DFT (PBEsol) run on SnSi4C5 [Cm], -0.5% uniaxial strain along [010] finished: effective mass of electrons = 0.29 m_e
DFT-LDA run on SnGeSeTe [R3m] finished: min. optical phonon freq. at Γ (imag. as negative) = 69.46 cm⁻¹